Formula; Symmetry; Functional; Result
Ti6AuBi; Pm-3, no. 200; r2SCAN; "electrons per atom (filled shells, Ti 3d) 3.0; band centre from the Fermi level (filled shells, Ti 3d) -1.30 eV; electrons per atom (filled shells, Au 5d) 9.4; band centre from the Fermi level (filled shells, Au 5d) -5.49 eV; electrons per atom (filled shells, Bi 6s) 1.6; band centre from the Fermi level (filled shells, Bi 6s) -12.34 eV"
SrPt4Zn8; I4/mmm, no. 139; r2SCAN; "electrons per atom (filled shells, Pt 5d) 9.3; band centre from the Fermi level (filled shells, Pt 5d) -3.67 eV; electrons per atom (filled shells, Zn 3d) 10; band centre from the Fermi level (filled shells, Zn 3d) -7.60 eV"
Cu2HfTe2Se; C2/m, no. 12; r2SCAN; "electrons per atom (filled shells, Cu 3d) 9.8; band centre from the valence band top (filled shells, Cu 3d) -2.93 eV; electrons per atom (filled shells, Hf 5d) 2.9; electrons per atom (filled shells, Te 5s) 1.8; band centre from the valence band top (filled shells, Te 5s) -11.79 eV; electrons per atom (filled shells, Te 5p) 4.5"
TaFeRuPt; Pmmm, no. 47; r2SCAN; "electrons per atom (filled shells, Pt 5d) 8.9; band centre from the Fermi level (filled shells, Pt 5d) -4.24 eV"